When A15 niobium-germanium (Pm$\bar{3}$n, No. 223) is calculated with GGA-PBE (remark: doubtful), the electronic DOS in a window of about ±0.4 eV centered on the Fermi energy is 1.042 states/eV per atom.
We ran r2SCAN+D3(BJ)-ATM on a sheet of WSSe (Pm) (3 layers) and found that its cleavage energy E$_{cl}$ is 0.37 J m-2.
When a nanosheet of RhAsI (P3m1, No. 156) (2 layers) is calculated with PBE+D3(BJ) (remark: doubtful), the E$_{vac}$ − E$_F$ is 4.55 eV.
When PtNiSi2 (Pmn21) is calculated with GGA-PBEsol, the electronic DOS in a window of about ±0.4 eV centered on the Fermi energy is 0.272 states/eV per atom.
When the (110) surface of CoRh (P4/mmm) (3.8 Å film) is calculated with DFT-LDA, the electronic DOS in a window of about ±0.2 eV centered on the Fermi energy is 1.954 states/eV per atom, the spin polarisation near the Fermi level is -29.35 % and the largest single-site spin moment (m$_{max}$) is 1.829 Bohr magnetons.
We ran GGA-PBE on the (110) surface of rock-salt TiC (Fm-3m) (7.6 Å film) and found that its electronic DOS in a window of about ±0.2 eV centered on the Fermi energy is 0.422 states/eV per atom.
We ran PET-MAD-S 1.6 (machine-learned potential) on In$_2$Ga$_3$BAl$_2$P$_8$ (Pm, No. 6) and found that its B$_0$ is 81 GPa.
We ran PET-OMat-S+D3(BJ) (machine-learned potential) on a Mg-for-In substitution ($\mathrm{Mg_{In}}$) (site 2 of 5) in In$_5$AlAs$_6$ (P1, No. 1) (1 in 20) and found that its substitution energy E$_{sub}$ is -0.21 eV.
When Ga$_2$AlAs$_3$ (Cmc2$_1$, No. 36) is calculated with PET-OMAD-S (machine-learned potential), the lowest Γ-point phonon frequency excluding acoustic modes (imaginary reported as negative) is 49.05 cm^-1.
When a neutral Ni vacancy in RuNiAl2 (P4/mmm) (under -3% of biaxial strain in the (001) plane, 32-atom cell, from the pure elements) is calculated with GGA-PBEsol, the E$_f$ is 1.35 eV.
When a neutral W vacancy in TaWS3Te (P3m1) (24-atom cell, from the pure elements) is calculated with PET-MAD-S 1.6 (machine-learned potential) (remark: doubtful: it includes the strain energy of another functional's geometry), the E$_f$ is 2.82 eV.
When the NaIn$_2$(10$\bar{1}$1) surface (P6/mmm, No. 191) (11.1 Å film) is calculated with PBE+D3 (remark: doubtful: it includes the strain energy of another functional's geometry), the E$_{surf}$ is 0.52 J m-2.
When a sheet of InGaSeTe (R3m) (1 layer) is calculated with PBE+D3(BJ) (remark: doubtful), the ionization potential is 4.88 eV.
We ran PBEsol+D3 on ordered Sn$_{0.125}$Si$_{0.875}$C (F$\bar{4}$3m, No. 216) and found that its computed max. energy gap near E$_F$ is 1.332 eV and its computed ε(lowest unoccupied) − ε(highest occupied) is 1.332 eV.
We ran PBE+D3(BJ) on the (110) surface of zinc-blende AlP (F-43m) (13.6 Å film) (remark: doubtful: it includes the strain energy of another functional's geometry) and found that its E$_{surf}$ is 1.17 J m-2.
We ran r²SCAN on the WPt(001) surface (Pmma, No. 51) (19.9 Å film) and found that its E$_{vac}$ − E$_F$ is 5.21 eV.
We ran GGA-PBE on the IrMn(110) surface (P4/mmm, No. 123) (3.7 Å film) and found that its computed electronic band gap is 0.00 eV.
We ran r²SCAN on Sb substituting for Ge (site 1 of 2) in SnGe2SiO8 (Imm2) (1 in 6) and found that its computed max. energy gap near E$_F$ is 1.855 eV and its computed ε(lowest unoccupied) − ε(highest occupied) is 0.000 eV.
When the zinc-blende boron phosphide(110) surface (F$\bar{4}$3m, No. 216) (9.6 Å film) is calculated with SCAN, the EA is 5.08 eV.
When a neutral As-site vacancy ($\mathrm{V_{As}}$) in ordered AlP$_{0.5}$As$_{0.5}$ (P$\bar{4}$m2, No. 115) (32-atom cell, from the pure elements) is calculated with PBE+D3(BJ) (remark: doubtful: it includes the strain energy of another functional's geometry), the E$_f$ is 4.08 eV.
When a nanosheet of 3R-MoSSe (1 layer) is calculated with PET-OMAD-S+D3(BJ) (machine-learned potential), the enthalpy of formation is -0.73 eV atom⁻¹.
When a nanosheet of rhombohedral bismuth(III) selenide (R$\bar{3}$m, No. 166) (2 layers) is calculated with DFT-LDA, the ionization potential is 5.69 eV.
When the ordered Hf$_{0.5}$Zr$_{0.5}$O$_2$(010) surface (P2$_1$/m, No. 11) (3.6 Å film) is calculated with HSE06@PBE, the computed electronic band gap is 5.45 eV.
We ran BLYP+D3(BJ) on the GaAl$_2$P$_3$(100) surface (Imm2, No. 44) (7.7 Å film) and found that its ionization potential is 5.27 eV.